Calculated properties

Within optB86b-vdW, intermetallic Co3Cu (P-6m2) (remark: doubtful: it includes the strain energy of another functional's geometry) is found to have a formation energy per atom of 0.07 eV per atom.